According to SCAN, the Sn₂KAsBr₂ (112̄0) surface [P6̄m2, No. 187] (film thickness 6.3 Å) has a calculated E_gap of 0.34 eV. According to DFT (PBEsol), a 2D slab of Pt₂Sn₂S₇Se [Cm, No. 8] (1-layer slab) (remark: doubtful) has an IP of 6.39 eV.